First-principles data

Calculations on MgAu5Al2 (Cmmm) with optPBE-vdW yield a density of states within about 0.4 eV of the Fermi level of 0.257 states/eV per atom and a highest zone-centre vibration of the computed cell of 264.8 cm⁻¹. With r2SCAN, we obtain for the (110) surface of Ba2Al (C2/m) (8.8 Å film) a density of states within about 0.2 eV of the Fermi level of 1.168 states/eV per atom. Calculations on VNbCSn (P-6m2) with SevenNet-l3i5 (machine-learned potential) yield a volume of 14.7 Å³ per atom. Calculations on CsKO(001) surface (C2/m) (20.3 Å film) with PBEsol yield a theoretical band gap of 0.68 eV. Calculations on Hf5MoFe4(110) surface (P4/mmm) (4.4 Å film) with r2SCAN+rVV10 yield a work function of 4.05 eV. With PBEsol, we obtain for neutral Va_Sn (next to 2 Ge and 2 Si) in SnGe6Si (Cm) (32-atom cell) a density of states within about 0.4 eV of the Fermi level of 0.194 states/eV per atom. Calculations on molybdenum(IV) oxide(111) surface (Fm-3m) (8.5 Å film) with HISS yield an electron affinity of 3.46 eV. With HSE06, we obtain for Nb2Co3Cu(110) surface (Ama2) (8.5 Å film) a theoretical band gap of 0.00 eV. Calculations on Au_Hg in wurtzite-stannite Ag2HgSnSe4 (1 in 4) with PET-OMAD-S (machine-learned potential) yield a substitution energy of 0.87 eV. Calculations on Au6AgSn8(11-20) surface (R-3) (8.1 Å film) with rev-vdW-DF2 (remark: doubtful: it includes the strain energy of another functional's geometry) yield a surface energy of 0.62 J/m². Calculations on Pd3PtP2Te6 (P-3m1) with r2SCAN yield a density of states within about 0.4 eV of the Fermi level of 0.380 states/eV per atom and an energy of mixing from Pd2PTe3 and Pt2PTe3 in the P-3m1 structure of 6.289 meV/atom. With r2SCAN, we obtain for In6P5Sb (P3m1) a lattice constant a of 4.238 Å and a lattice constant c of 20.99 Å. Calculations on kotulskite (palladium monotelluride) with LDA yield a density of states within about 0.4 eV of the Fermi level of 0.525 states/eV per atom. Calculations on I substituting for Te in rock-salt SnTe (Fm-3m) (1 in 16) with r2SCAN+SOC (remark: doubtful) yield a substitution energy of 0.50 eV. With r2SCAN, we obtain for As_S (next to 2 Hg and 2 Zn) in Cd2Hg2ZnS5 (I-4m2) (4% As) a lattice constant a of 4.076 Å, a lattice constant c of 29.44 Å, a mean distance from the doped site to its 4 nearest neighbours of 2.480 Å and a change in volume per atom of 0.419 %. With HSE06, we obtain for Ta4Pt4Si3Ge (Pm) a density of states within about 0.4 eV of the Fermi level of 0.359 states/eV per atom and an energy of mixing from TaPtSi and TaPtGe in the Pnma structure of -5.406 meV/atom. With r2SCAN, we obtain for neutral H_i in CoPd7 (Fm-3m) (32-atom cell) a largest spin moment on one atom of 2.397 μB. With HSE12, we obtain for alpha-cristobalite beryllium difluoride(001) surface (P4_12_12) (5.0 Å film) an electron affinity of 1.65 eV. With HSE06, we obtain for the (001) surface of ScCrO3 (Pnma) (7.5 Å film) (remark: not the ground state) a largest spin moment on one atom of 2.572 μB. With r2SCAN, we obtain for Mg substituting for Ga in Mn2CoGa (F-43m) (1 in 8) (remark: doubtful: the run may have ended in a false, metastable or unconverged electronic or spin state) a substitution energy of 1.33 eV. With mBJ, we obtain for Y_Ca in rubidium calcium hydride (Pm-3m) (25% Y) (remark: doubtful: the moment doesn't fit the electron count, so bands are partly filled on this k-mesh) a net spin moment of the cell of 0.783 μB and a largest spin moment on one atom of 0.345 μB. Calculations on CaMnAsH (P4/nmm) with PBEsol+DMFT yield a largest lasting moment of a d shell in the paramagnet of 2.212 μB and a largest instantaneous moment of a d shell of 2.796 μB. Calculations on Ba3SiS2O3 (R3m) with r2SCAN+D3(BJ) (remark: doubtful: the cell and its end members may not have kept one structure) yield an energy of mixing from Ba3SiO5 and Ba3SiS5 in the P-43m structure of 0.047 meV/atom. With OFR2, we obtain for neutral Va_Al in TaWMo4Al2 (R-3m) (32-atom cell, from the pure elements) (remark: doubtful: it includes the strain energy of another functional's geometry) a formation energy of 2.36 eV. Calculations on neutral Va_Cd in B1 cadmium monoxide (32-atom cell, O-rich) with LDA (remark: doubtful: it includes the strain energy of another functional's geometry) yield a formation energy of 1.85 eV. With LDA, we obtain for the (010) surface of TaSn2 (Fddd) (4.9 Å film) a density of states within about 0.2 eV of the Fermi level of 0.788 states/eV per atom. Calculations on Mn_Al in D0c Pt3Al (1 in 8) with N12 (remark: doubtful: it includes the strain energy of another functional's geometry) yield a substitution energy of 2.37 eV. Calculations on SrCa2N2(11-20) surface (P-3m1) (9.8 Å film) with PBEsol yield a surface energy of 1.07 J/m². Calculations on a free-standing 2D crystal of PtSe4 (P2_1/c) (1 layer) with r2SCAN+D3(BJ) yield a density of states within about 0.2 eV of the Fermi level of 0.332 states/eV per atom. With r2SCAN+D3(BJ)+SOC, we obtain for the (010) surface of Sc6IrAg5 (Cmmm) (14.3 Å film) a density of states within about 0.2 eV of the Fermi level of 0.760 states/eV per atom. With r2SCAN, we obtain for ZnCdGe2P2As2 (C2) a volume of 22.4 Å³ per atom. Calculations on P_Te in Mg2CdHgTe4 (I-4) (1 in 16) with PET-OMat-S (machine-learned potential) yield a substitution energy of 1.14 eV.